{"formula": "pristine (10-10) surface of wurtzite ZnO", "case": "ordered monolayer of the amine C10H6F17N (R-NH2 → RNH2*, R = 1H,1H,2H,2H-perfluorodecyl)", "xc": "r²SCAN+rVV10 on rev-vdW-DF2 geometries", "remark": "not checked against measurements; a small difference, which magnifies errors", "energy change per molecule added on taking the packing density from 1.99 to 2.39 per nm² (negative if energy is released) [eV]": -2.5, "energy change per molecule added on taking the packing density from 2.39 to 2.98 per nm² (negative if energy is released) [eV]": -2.0}